Q: What does DFT-PBEsol give for Cu6 Ir1 Rh1 in P4/mmm?
A: The elastic constant C44 is 102.2 GPa, the Poisson's ratio (Hill average) is 0.373, the longitudinal speed of sound in a polycrystal is 4.921 km/s, the transverse speed of sound in a polycrystal is 2.213 km/s and the elastic Debye temperature is 324.4 K.

Q: What does PET-OMat-S (machine-learned potential) give for Hf1 In3 Ti2 in P-3m1?
A: The elastic constant C44 is 20.60 GPa, the Poisson's ratio (Hill average) is 0.407, the longitudinal speed of sound in a polycrystal is 3.619 km/s, the transverse speed of sound in a polycrystal is 1.432 km/s and the elastic Debye temperature is 176.6 K.

Q: What does MACE-MPA-0 (machine-learned potential) give for ordered In0.75Al0.25P0.5Sb0.5 in P3m1?
A: The elastic constant C44 is 15.98 GPa, the Poisson's ratio (Hill average) is 0.344, the Vickers hardness (empirical estimate) is 2.841 GPa, the longitudinal speed of sound in a polycrystal is 4.057 km/s, the transverse speed of sound in a polycrystal is 1.979 km/s and the elastic Debye temperature is 214.8 K.

Task: estimate the PET-MAD-S 1.6 (machine-learned potential) result for LuAlWO6 in P312.
Answer: elastic constant C44 88.17 GPa, Poisson's ratio (Hill average) 0.281, longitudinal speed of sound in a polycrystal 6.039 km/s, transverse speed of sound in a polycrystal 3.333 km/s and elastic Debye temperature 491.6 K

Task: estimate the DFT-PBEsol result for Nb2Ag in I4/mcm.
Answer: elastic constant C44 67.74 GPa, Drude plasma energy (mean over directions) 3.603 eV, Drude plasma energy (in the basal plane) 3.658 eV, Drude plasma energy (along c) 3.492 eV, resistivity times mean free path, ρλ (mean over directions) 12.24 10⁻¹⁶ Ω m² and resistivity times mean free path, ρλ (in the basal plane) 11.95 10⁻¹⁶ Ω m²

Task: estimate the PET-OMAD-S (machine-learned potential) result for In1 Zn1 Zr2 in P4/mmm.
Answer: elastic constant C44 72.70 GPa, Poisson's ratio (Hill average) 0.302, longitudinal speed of sound in a polycrystal 4.554 km/s, transverse speed of sound in a polycrystal 2.424 km/s and elastic Debye temperature 299.8 K

Q: What does PET-OMAD-S+D3(BJ) (machine-learned potential) give for ordered InP0.8As0.2 in I-4m2?
A: The elastic constant C44 is 40.56 GPa, the Poisson's ratio (Hill average) is 0.308, the Vickers hardness (empirical estimate) is 4.451 GPa, the longitudinal speed of sound in a polycrystal is 4.569 km/s, the transverse speed of sound in a polycrystal is 2.406 km/s and the elastic Debye temperature is 273.2 K.

Task: estimate the DFT-PBEsol result for Ag1 Al1 Hg2 Te4 in I-42m.
Answer: elastic constant C44 21.92 GPa, Poisson's ratio (Hill average) 0.347, longitudinal speed of sound in a polycrystal 3.135 km/s, transverse speed of sound in a polycrystal 1.519 km/s and elastic Debye temperature 159.9 K

Task: estimate the PET-OMat-S (machine-learned potential) result for Ni2 Sr1 Zr1 in P4/mmm.
Answer: elastic constant C44 19.04 GPa, Poisson's ratio (Hill average) 0.305, longitudinal speed of sound in a polycrystal 4.203 km/s, transverse speed of sound in a polycrystal 2.226 km/s and elastic Debye temperature 273.2 K

Task: estimate the DFT-PBEsol result for Pb2Hg2SeTe3 in R-3m.
Answer: elastic constant C44 19.93 GPa, Poisson's ratio (Hill average) 0.358, longitudinal speed of sound in a polycrystal 2.846 km/s, transverse speed of sound in a polycrystal 1.340 km/s and elastic Debye temperature 146.4 K

Task: estimate the DFT-PBEsol result for Ag1 In1 Mg1 Pd1 in F-43m.
Answer: elastic constant C44 62.89 GPa, Drude plasma energy (mean over directions) 8.033 eV, resistivity times mean free path, ρλ (mean over directions) 9.180 10⁻¹⁶ Ω m² and Poisson's ratio (Hill average) 0.361

Q: What does PET-MAD-S 1.6 (machine-learned potential) give for As4 Hg1 In4 Se1 in R3m?
A: The elastic constant C44 is 18.55 GPa, the Poisson's ratio (Hill average) is 0.326, the longitudinal speed of sound in a polycrystal is 3.690 km/s, the transverse speed of sound in a polycrystal is 1.876 km/s and the elastic Debye temperature is 204.6 K.

Q: What does SevenNet-0 (machine-learned potential) give for O1 Sc3 in R-3c?
A: The elastic constant C44 is 18.26 GPa, the Poisson's ratio (Hill average) is 0.409, the longitudinal speed of sound in a polycrystal is 6.327 km/s, the transverse speed of sound in a polycrystal is 2.483 km/s and the elastic Debye temperature is 319.5 K.

Task: estimate the DFT-HSE06 result for ordered Cs0.5K0.5InPb in P4mm.
Answer: elastic constant C44 4.87 GPa, Poisson's ratio (Hill average) 0.271, longitudinal speed of sound in a polycrystal 1.983 km/s, transverse speed of sound in a polycrystal 1.111 km/s and elastic Debye temperature 108.6 K

Q: What does MACE-MPA-0+D3(BJ) (machine-learned potential) give for PbSc2SnO6 in R3?
A: The elastic constant C44 is 53.76 GPa, the Poisson's ratio (Hill average) is 0.327, the longitudinal speed of sound in a polycrystal is 5.880 km/s, the transverse speed of sound in a polycrystal is 2.984 km/s and the elastic Debye temperature is 421.3 K.

Task: estimate the DFT-PBEsol result for Hf4ZnGeC2 in P-6m2.
Answer: elastic constant C44 75.49 GPa, Poisson's ratio (Hill average) 0.252, longitudinal speed of sound in a polycrystal 4.774 km/s, transverse speed of sound in a polycrystal 2.749 km/s and elastic Debye temperature 362.5 K